First-principles data

MnCN2 (space group P-6m2) by DFT-r2SCAN => hole effective mass (harmonic mean over directions) 1.215 m₀, VRH shear modulus G 31.37 GPa, E_Hill 85.54 GPa, stiffness matrix element C11 136.7 GPa, stiffness matrix element C12 54.33 GPa, stiffness matrix element C13 75.76 GPa
BeCdZn2Se4 (space group R3m, no. 160) by DFT-PBEsol => hole effective mass (harmonic mean over directions) 0.315 m₀, VRH shear modulus G 25.86 GPa, E_Hill 68.21 GPa, stiffness matrix element C11 97.57 GPa, stiffness matrix element C12 42.22 GPa
titanium orthosilicate (TiSiO4) (space group Pmc2_1, no. 26) by mTASK => hole effective mass (harmonic mean over directions) 3.289 m₀
stannite copper cadmium germanium sulfide by vdW-DF3-opt1 (remark: doubtful: the gap is so narrow that the bands may be inverted) => hole effective mass (harmonic mean over directions) 0.172 m₀
Ca3BBiO3 (space group P6_3/mmc, no. 194) by r2SCAN+D4 => hole effective mass (harmonic mean over directions) 0.543 m₀
MgCd2WO6 (space group R3, no. 146) by LMBJ => hole effective mass (harmonic mean over directions) 2.677 m₀
In4GaP4As (space group Imm2, no. 44) by DFT-PBEsol => hole effective mass (harmonic mean over directions) 0.098 m₀
ZnInAsSe (space group R3m) by DFT-r2SCAN => hole effective mass (harmonic mean over directions) 0.133 m₀
Pb5S4Te (space group C2/m, no. 12) by DFT-HSE06 (remark: doubtful) => hole effective mass (harmonic mean over directions) 0.154 m₀
MgZnSe2 (space group Pmma, no. 51) by DFT-r2SCAN => hole effective mass (harmonic mean over directions) 0.361 m₀
Sc3In3Ga2N8 (space group P2/m, no. 10) by GAM (remark: doubtful) => hole effective mass (harmonic mean over directions) 0.507 m₀
Sn2TeS6 (space group P-31m, no. 162) by MS0 => hole effective mass (harmonic mean over directions) 1.355 m₀
Cu2MgSiS3Te (space group Cm, no. 8) by DFT-HSE06 (remark: doubtful) => hole effective mass (harmonic mean over directions) 0.760 m₀
Cd2YAsO6 (space group R3, no. 146) by vdW-DF3-opt2 => hole effective mass (harmonic mean over directions) 2.778 m₀
CdHgZn2Te4 (space group P-42m) by r2SCAN+D3(BJ)+SOC => hole effective mass (harmonic mean over directions) 0.125 m₀
AlGaSSe2 (space group R3m, no. 160) by r2SCAN+D3(BJ) (remark: doubtful) => hole effective mass (harmonic mean over directions) 0.522 m₀
Ba3MgC4N8 (space group R-3m, no. 166) by TM => hole effective mass (harmonic mean over directions) 1.147 m₀
BaGaNbO5 (space group C2/c, no. 15) by DFT-PBEsol => hole effective mass (harmonic mean over directions) 2.828 m₀, VRH shear modulus G 29.68 GPa, E_Hill 82.08 GPa, ω_max(Γ) of the simulation cell 857.0 1/cm, ν_VRH 0.383, longitudinal sound speed in the polycrystalline material 5.333 km/s
Y2ScAlO6 (space group R-3, no. 148) by EV93 => hole effective mass (harmonic mean over directions) 1.039 m₀
Mg3HgSe2Te2 (space group R3m) by TM => hole effective mass (harmonic mean over directions) 0.248 m₀
Mg4GaNbO8 (space group F-43m) by DFT-r2SCAN => hole effective mass (harmonic mean over directions) 1.045 m₀
Cu2InGaO4 (space group P2/m, no. 10) by mBJ (remark: doubtful) => hole effective mass (harmonic mean over directions) 1.384 m₀
K2BaS2 (space group I4/mmm) by LDA+SOC => hole effective mass (harmonic mean over directions) 6.329 m₀
Lu4O4H3F (space group Pm, no. 6) by OFR2 => hole effective mass (harmonic mean over directions) 0.854 m₀
LiYOSe (space group R3m, no. 160) by WC (remark: doubtful) => hole effective mass (harmonic mean over directions) 0.518 m₀
AgHg2InSe3S (space group Cm, no. 8) by HISS+SOC => hole effective mass (harmonic mean over directions) 0.222 m₀, alloy formation enthalpy from the Cm parent compounds AgHg2InS4 and AgHg2InSe4 13.89 meV per atom
SnSi2Ge3N8 (space group Pm) by AM05 => hole effective mass (harmonic mean over directions) 1.408 m₀
Zn3Hg2Te5 (space group R3m, no. 160) by DFT-r2SCAN => hole effective mass (harmonic mean over directions) 0.131 m₀
KInSe2 (space group P-3m1, no. 164) by optB88-vdW => hole effective mass (harmonic mean over directions) 0.604 m₀
CsRbLi3I5 (space group Cm, no. 8) by DFT-PBEsol => hole effective mass (harmonic mean over directions) 0.882 m₀, VRH shear modulus G 6.14 GPa, E_Hill 15.80 GPa, ω_max(Γ) of the simulation cell 311.9 1/cm, alloy formation enthalpy from the C2/m parent compounds Cs2Li3I5 and Rb2Li3I5 0.862 meV per atom, ν_VRH 0.286
cesium nitrite (CsNO2) (space group Cm, no. 8) by MGGAC (remark: doubtful) => hole effective mass (harmonic mean over directions) 3.971 m₀
Al3GaP2AsSb (space group Pmm2, no. 25) by HISS (remark: doubtful) => hole effective mass (harmonic mean over directions) 0.360 m₀